Simulation summary

Compound & Symmetry & System & Functional & Remark & Result \\
\hline
baddeleyite-type HfO$_{2}$ & - & F–Zr defect pair (F$_\text{O}$–Zr$_\text{Hf}$), q = -1, 3-fold coordinated O site, host O–Hf bond lengths 2.04–2.14 Å & DFT-r2SCAN & such values missed their lab check, which had only other elements; the frozen core may make Hf's shifts 10 to 20% too large & initial-state Hf 4f core-level binding energy shift relative to the pristine crystal for an atom 2.7 Å from the defect center 0.04 eV; initial-state Hf 4f core-level binding energy shift relative to the pristine crystal for an atom 3.2 Å from the defect center 0.22 eV; initial-state Hf 4f core-level binding energy shift relative to the pristine crystal for an atom 3.7 Å from the defect center -0.34 eV; initial-state Hf 4f core-level binding energy shift relative to the pristine crystal for an atom 3.8 Å from the defect center -0.45 eV; initial-state Hf 4f core-level binding energy shift relative to the pristine crystal for an atom 4.0 Å from the defect center -0.58 eV; initial-state Hf 4f core-level binding energy shift relative to the pristine crystal for an atom 4.2 Å from the defect center -0.80 eV \\
ordered Hf$_{0.5}$Zr$_{0.5}$O$_{2}$ & Pc & La–N defect pair (La$_\text{Zr}$–N$_\text{O}$), polar orthorhombic, layer-by-layer Hf/Zr ordering on (001), defect charge +2, O site (nearest neighbors: 2 Hf at 2.04–2.13 Å, 1 Zr at 2.17 Å) & DFT-r2SCAN & such values missed their lab check, which had only other elements; the frozen core may make Hf's shifts 10 to 20% too large & Hf 4f binding energy shift from the defect-free crystal in the initial-state approximation, for one atom 2.5 Å from the defect centre (lower value of 2 site types at this distance) -0.05 eV; initial-state ΔE$_{B}$(Hf 4f) w.r.t. perfect crystal (one atom at r = 2.5 Å from defect center, higher-valued of 2 site types at this r) 0.25 eV \\
HfSiO4 & I41/amd & Ti on Hf's site next to a vacancy of O, charge 0 & DFT-r2SCAN & such values missed their lab check, which had only other elements & initial-state Hf 4f core-level binding energy shift relative to the pristine crystal for an atom 2.7 Å from the defect center 0.21 eV \\